Computed values

We ran PBEsol+D3(BJ) on Li<sub>2</sub>MgZnAs<sub>2</sub> (space group P-4m2, #115) (remark: doubtful: it includes the strain energy of another functional's geometry) and found that its energy of mixing ΔE<sub>mix</sub> (reference states: LiMgAs and LiZnAs, both in space group F-43m) is 18.31 meV atom⁻¹.